According to r²SCAN, cubic tungsten (W) (Im-3m) (in compression along [100], other stresses relaxed) has a length of the most stretched W–W bond at 10% compressive strain of 3.275 Å, a length of the most stretched W–W bond at 10.9% compressive strain of 3.293 Å, a length of the most stretched W–W bond at 12% compressive strain of 3.318 Å and a length of the most stretched W–W bond at 14% compressive strain of 3.392 Å.